DFT results

r2SCAN+rVV10 run on orthorhombic rhodium telluride (Rh3Te4) (Cmce, #64) finished: ρ = 8.80 g/cm^3, energy above the lowest-energy combination of other phases = 78 meV atom⁻¹, cohesive energy (E_coh) = 4.29 eV/atom, Fermi-level density of states = 0.80 per eV per atom